First-principles data

Calculations on CaBi2O4 (010) (C2/m) (slab thickness = 8.8 Å) with r²SCAN+D3(BJ)-ATM yield an ionization energy of 5.02 eV.

With HISS, we obtain for ordered ScSe0.25S0.75 (Cmmm) a density of states within about 0.4 eV of the Fermi level of 0.373 states/eV per atom.

With BEEF-vdW, we obtain for SrPtO3 (110) (Cmcm) (slab thickness = 12.2 Å) an electron affinity of 4.47 eV.

Calculations on Hf3N2 (10-11) (R-3c) (slab thickness = 6.8 Å) with DFT-PBEsol yield a density of states within about 0.2 eV of the Fermi level of 0.608 states/eV per atom.

Calculations on BaSbAsO6 (11-20) (P312) (slab thickness = 7.7 Å) with hybrid DFT (HSE06) yield a calculated band gap of 4.26 eV.

Calculations on the point defect V_Fe^{0} (next to 4 Al, 2 Fe and 2 Ga) in Fe5GaAl2 (I4/mmm) (32-atom supercell) with PBEsol+DMFT yield a largest lasting moment of a d shell in the paramagnet of 2.214 μB and a largest instantaneous moment of a d shell of 2.542 μB.

With DFT (r2SCAN), we obtain for V substituting for Ta in θ-TaN (P-6m2) (1 in 18) a lattice constant a of 2.928 Å, a lattice constant c of 2.872 Å, a mean distance from the doped site to its 6 nearest neighbours of 2.201 Å and a change in volume per atom of -0.989 %.

Calculations on the (101) surface of Ti5Se4 (I4/m) (6.5 Å film) with DFT (r2SCAN) yield a work function of 3.55 eV.